First-principles data

TASK run on SbH in Ama2, No. 40 finished: theoretical E_g = 0.00 eV
r2SCAN meta-GGA run on ordered Ga0.5Al0.5P in P21/m, No. 11 finished: unit cell dimension a = 6.670 angstrom, b lattice parameter = 3.853 angstrom, lattice parameter c = 6.822 angstrom, mass per unit volume = 3.178 g cm⁻³, ⟨d_NN⟩ = 2.300 angstrom, β angle of the conventional unit cell = 109.0 degrees
r2SCAN meta-GGA run on SnPb5S2Te4 in Cm, No. 8 finished: formation energy = -0.50 eV/atom
HSEsol run on Mg2Zn2Se3Te in Cm finished: theoretical E_g (direct) = 2.390 eV
DFT (PBEsol) run on SnGe2O6 in P-31m finished: formation energy = -1.72 eV/atom
vdW-DF3-opt1 run on TiMnRhPb in F-43m, No. 216 finished: N(E) within ~0.2 eV of E_F = 0.413 states/eV per atom, mean magnitude of the group velocity on the Fermi surface = 1.524 10⁵ m/s, G_Hill = 73.07 GPa, Young's modulus (Voigt–Reuss–Hill average) = 193.7 GPa, elastic tensor component C11 = 270.4 GPa, elastic tensor component C12 = 141.7 GPa
DFT (PBEsol) run on Rb2SCl4I2 in I4/mmm, No. 139 (remark: without LO-TO splitting) finished: maximum zone-center phonon frequency (no LO-TO splitting) = 298 1/cm
r2SCAN meta-GGA run on ordered Ge1.5Sn1.5C in R3m, No. 160 finished: formation energy = 0.49 eV/atom